Computed values

gas-phase reaction [Pb(OiPr)2]2 → 2 Pb(OiPr)2; ωB97M-V//PBE0-D3(BJ) (remark: not checked against measurements); dissociation enthalpy at 298 K: 187.3 kJ/mol; Gibbs energy of reaction at 298 K and 1 bar: 118 kJ/mol; Gibbs energy of reaction at 500 K and 1 bar: 70 kJ/mol; Gibbs energy of reaction at 700 K and 1 bar: 22 kJ/mol
gas-phase reaction [AlEt3]2 → 2 AlEt3; ωB97M-V//PBE0-D3(BJ); dissociation enthalpy at 298 K: 96.1 kJ/mol; Gibbs energy of reaction at 298 K and 1 bar: 30 kJ/mol; Gibbs energy of reaction at 500 K and 1 bar: -12 kJ/mol; Gibbs energy of reaction at 700 K and 1 bar: -52 kJ/mol
gas-phase reaction [Ag(OtBu)]2 → 2 Ag(OtBu); ωB97M(2)//PBE0-D3(BJ) (remark: not checked against measurements); dissociation enthalpy at 298 K: 191.7 kJ/mol
gas-phase reaction [InF3]2 → 2 InF3; r2SCAN-D4//PBE0-D3(BJ); dissociation enthalpy at 298 K: 201.8 kJ/mol
gas-phase reaction [Ca(OMe)2]2 → 2 Ca(OMe)2; r2SCAN-D4//PBE0-D3(BJ) (remark: not checked against measurements); dissociation enthalpy at 298 K: 228.7 kJ/mol
gas-phase reaction [Zr(SH)4]2 → 2 Zr(SH)4; CCSD(T)//PBE0-D3(BJ) (remark: not checked against measurements); dissociation enthalpy at 298 K: 146.8 kJ/mol
gas-phase reaction Mo2O2Cl6 → 2 MoOCl3; r2SCAN+rVV10//PBE0-D3(BJ) (remark: not checked against measurements; a ground state's spin is unsure); dissociation enthalpy at 298 K: 106.9 kJ/mol
gas-phase reaction [Zr(OiPr)4]2 → 2 Zr(OiPr)4; r2SCAN-D4//PBE0-D3(BJ) (remark: not checked against measurements); dissociation enthalpy at 298 K: 149.3 kJ/mol
gas-phase reaction [InH2(OiPr)]2 → 2 InH2(OiPr); CCSD(T)//PBE0-D3(BJ) (remark: not checked against measurements); dissociation enthalpy at 298 K: 218.5 kJ/mol
the gas-phase reaction [Sc(nPr)3]2 → 2 Sc(nPr)3; ωB97M-V//PBE0-D3(BJ) (remark: not checked against measurements); dissociation enthalpy at 298 K: 185.4 kJ/mol; Gibbs energy of reaction at 298 K and 1 bar: 137 kJ/mol; Gibbs energy of reaction at 500 K and 1 bar: 98 kJ/mol; Gibbs energy of reaction at 700 K and 1 bar: 58 kJ/mol
the gas-phase reaction [AlMe2Et]2 → 2 AlMe2Et; ωB97M(2)//PBE0-D3(BJ); dissociation enthalpy at 298 K: 83.9 kJ/mol
gas-phase reaction [MnCl2]2 → 2 MnCl2; r2SCAN-D4//PBE0-D3(BJ) (remark: not checked against measurements; a ground state's spin is unsure); dissociation enthalpy at 298 K: 140.6 kJ/mol
the gas-phase reaction [In(NEt2)]2 → 2 In(NEt2); ωB97M(2)//PBE0-D3(BJ) (remark: not checked against measurements); dissociation enthalpy at 298 K: 107.7 kJ/mol
gas-phase reaction [ZnCl(OtBu)]2 → 2 ZnCl(OtBu); PBE0-D3(BJ) (remark: not checked against measurements); dissociation enthalpy at 298 K: 193.1 kJ/mol; reaction entropy at 298 K and 1 bar: 184 J/(mol K)
gas-phase reaction [ZnH(OMe)]2 → 2 ZnH(OMe); r2SCAN-D4//PBE0-D3(BJ) (remark: not checked against measurements); dissociation enthalpy at 298 K: 166.8 kJ/mol
gas-phase reaction [In(NCO)3]2 → 2 In(NCO)3; PBE0-D3(BJ) (remark: not checked against measurements); dissociation enthalpy at 298 K: 167.1 kJ/mol; reaction entropy at 298 K and 1 bar: 176 J/(mol K)